DFT results

r2SCAN+rVV10 gives Th₃RuTe₂ in C2/m a density of 9.61 g/cm³, an energy above competing phases of -3 meV/atom, a cohesive energy of 6.22 eV/atom and a states at Fermi level of 0.70 per eV per atom.

r2SCAN meta-GGA gives Eu2Ni2Hg in Cmmm a density of 9.43 g/cm³, an energy above competing phases of 59 meV/atom, a cohesive energy of 3.11 eV/atom and a states at Fermi level of 1.02 per eV per atom.

DFT-LDA predicts that HgZn₃Se₄ in P-43m has a density of 6.43 g/cm³ and an energy above competing phases of 14 meV/atom.

r2SCAN+rVV10 gives Dy10Sn3Sb3 in P-62m a density of 8.90 g/cm³, an energy above competing phases of -4 meV/atom and a states at Fermi level of 0.65 per eV per atom.

r2SCAN meta-GGA predicts that scheelite-type CaMoO₄ in I4₁/a has a density of 4.27 g/cm³, an energy above competing phases of -186 meV/atom and a cohesive energy of 5.93 eV/atom. In the lab, it shows a density of 4.255 g/cm³ (tetragonal 4/m, single crystal).

r2SCAN+rVV10 gives Sr(PF₆)₂ in P-4m2 a density of 3.07 g/cm³, an energy above competing phases of 3 meV/atom and a cohesive energy of 4.46 eV/atom.

r2SCAN meta-GGA predicts that Tb₂Hf₂O₇ pyrochlore has a density of 9.10 g/cm³ and an energy above competing phases of 20 meV/atom.

r2SCAN meta-GGA gives Ti₆Sn₂P in P-62m a density of 5.87 g/cm³, an energy above competing phases of -27 meV/atom, a cohesive energy of 4.89 eV/atom and a states at Fermi level of 0.66 per eV per atom.